Computed values

[HISS] Zn3PtBa (Cmc2_1), (010) facet, slab thickness = 12.0 Å: calculated band gap = 0.00 eV
[DFT (PBEsol)] In2CuCa (Cmcm), (010) facet, slab thickness = 5.3 Å: work function Φ = 3.16 eV